Computed values

We ran DFT (r2SCAN) on rhombohedral LaCuO<sub>3</sub> and found that its formation energy per atom is -2.30 eV per atom.

When an As dopant on an O site (next to 1 Ti) in Ruddlesden-Popper Sr<sub>2</sub>TiO<sub>4</sub> (1 in 20) is calculated with WC, the net spin magnetization integrated over the cell is 1 μ_B and the maximum spin magnetic moment on a single atom is 0.634 μ_B.